DFT results

crystal, space group, method, wavelength of the dip in reflectivity [nm], minimum reflectance of the dip [%]
La4O3N, #65, r²SCAN, 450, 4